First-principles data

[GGA-PBEsol] TaNi₂Te₃, substitutional Pd impurity at the Ni site (PdNi) (9-fold site) in a sheet, 1/12 substitution (remark: doubtful: the result may have an error that comes from the set-up or the analysis): electron work function = 4.56 eV
[r²SCAN] CrIr₃ (space group Pm3̄m), (311) facet, thickness t = 4.6 Å (remark: doubtful): electron work function = 5.15 eV
[optB88-vdW] Nb₃Ru (space group Immm), (010) facet, thickness t = 9.0 Å: electron work function = 4.68 eV
[r²SCAN] Pt₂Cu, (0001)-oriented film, approximately 13 Å thick, with Pd on the outermost Pt sites: electron work function = 5.20 eV
[HSE] ThSe, (110)-oriented film, approximately 10 Å thick, with Hf on the outermost Th sites: electron work function = 3.06 eV
[HSE] Ba₂PtAuAl₄ (space group Amm2), (010) facet, thickness t = 4.3 Å: electron work function = 2.02 eV
[OFR2] PtAuAgZn (space group P4mm), (110) surface, 8.1 Å film: electron work function = 4.68 eV
[HSE] Y₃IrPd₂Al₃ (space group P6̄2m), (101̄0) facet, thickness t = 12.1 Å: electron work function = 3.00 eV
[GGA-PBEsol] NiAs-type CoSb, (112̄0) facet, thickness t = 7.6 Å: electron work function = 4.77 eV
[GGA-PBEsol] corundum-type V2O3 (space group R-3c), (11-20) surface, 4.8 Å film (remark: doubtful): electron work function = 4.08 eV; vs measured: V2O3 (R-3c): work function = 4.9 eV (average for clean surface)
[r²SCAN] NbFe₄B₂, (100)-oriented film, around 8 Å in thickness, indices relative to the ordered structure's axes, outermost Fe exchanged for Os (remark: doubtful: the cells may be in different spin or electronic states, so their differences needn't come from the stated change): electron work function = 5.09 eV
[HSE] HgSb2, (110) film, about 10 Å thick, with As for the outermost Sb: electron work function = 4.79 eV
[HISS+SOC] BaRh₂Zn (space group R3̄m), (101̄0) facet, thickness t = 7.7 Å: electron work function = 3.23 eV
[HSE] TiPt2CuAl2 (space group P2/m), (110) surface, 11.3 Å film: electron work function = 4.43 eV
[optB88-vdW] TaPt₂, (001)-oriented film, film thickness ca. 8 Å, Miller–Bravais indices {11-20} in the hexagonal parent, V substitution at the outermost Ta positions: electron work function = 4.66 eV
[GGA-PBEsol] V₂NAs (space group P6₃/mmc), (112̄0) facet, thickness t = 6.1 Å: electron work function = 4.40 eV
[BEEF-vdW] Lu₂Ni₂In, (100)-oriented film, approximately 7 Å thick, with Sc on the outermost Lu sites: electron work function = 3.60 eV
[vdW-DF2] Sc₃AsSe₂ (space group C2/m), (010) facet, thickness t = 17.2 Å: electron work function = 3.88 eV
[r²SCAN+SOC] Zr₂WGe₂ (space group P4/mbm), (100) facet, thickness t = 10.2 Å: electron work function = 3.96 eV
[TM] Cr₃C₂ (space group Cmcm), (110) facet, thickness t = 10.7 Å: electron work function = 4.32 eV
[r²SCAN] HfTi2V2N5 (space group I4/mmm), (110) surface, 6.3 Å film: electron work function = 2.89 eV
[LDA] CaPt₂AlGe (space group P4/nmm), (100) facet, thickness t = 8.2 Å: electron work function = 4.13 eV
[HISS] Co, (0001)-oriented film, ~10 Å thick (remark: doubtful): electron work function = 4.77 eV
[HSE] Sc₄SbTe₃ (space group I4/mmm), (100) facet, thickness t = 14.5 Å: electron work function = 3.26 eV